HfO2/SiO2 on Si(001) (model 2), O atom (bonded to 2 Si at 1.61 to 1.64 Å with an angle of 178°; 2.5 Å into the amorphous SiO2 from the Si/SiO2 interface at the channel's upper face) in a stack by hybrid DFT (HSE06) (remark: one small model of the interface) → ground-state O partial charge from intrinsic atomic orbitals -0.92 e
atomistic model 3 of SiO2 on the (001) surface of silicon, O atom (bonded to 2 Si at 1.62 to 1.65 Å with an angle of 149°; 1.6 Å from the defect's centre; 0.3 Å into the Si from the interface) at a regular Si-Si bond with added 2 F (charge 0; 0.6 Å into the Si from the interface) in a stack by hybrid DFT (HSE06) (remark: one small model of the interface; atoms move off their sites) → ground-state O partial charge from intrinsic atomic orbitals -0.88 e